According to r2SCAN+U, triclinic Ba₂V₃HP₆O₂₂ in P-1, triclinic has a B/G of 1.88, a compressional wave velocity of 5.97 km s⁻¹, a transverse speed of sound of 3.33 km s⁻¹, an average speed of sound of 3.71 km s⁻¹, a Debye temp. of 472 K and a minimum lattice thermal conductivity κ_min of 1.3 W/(m·K).

At the DFT (r2SCAN) level, rhombohedral RbZn₃(CO₃)₄ in R32, rhombohedral shows an average Bader volume per Rb atom of 20.5 Å³, an average Bader volume per Zn atom of 9.0 Å³, an average Bader volume per C atom of 3.1 Å³ and an average Bader volume per O atom of 13.4 Å³.